Computed values

compound  space group  theory  result
SmCuW2O8  P-1  r2SCAN shifted to the HSE06 gap  refractive index at long wavelengths 2.22; electronic permittivity 4.92; refractive index at 589 nm 2.35; birefringence at long wavelengths 0.203; birefringence at 589 nm 0.286; onset of direct absorption at 1 per μm 2.72 eV
cubic Ir3Fe  Pm-3m  DFT (r2SCAN)  interband ε2 (0.5 eV) 174; interband ε2 (0.75 eV) 105; interband ε2 (1 eV) 69; interband ε2 (1.25 eV) 64; interband ε2 (1.5 eV) 69; interband ε2 (2 eV) 45
tetragonal Cu2ZrHfSi4  P4mm  DFT (r2SCAN)  permittivity at 633 nm (ε1) 1.6; permittivity at 633 nm (ε2) 23
hexagonal FeMn3W2  P63/mmc  DFT (r2SCAN)  field gradient Vzz (Fe) -2.14 ×10²¹ V/m²; field gradient's asymmetry (Fe) 0.96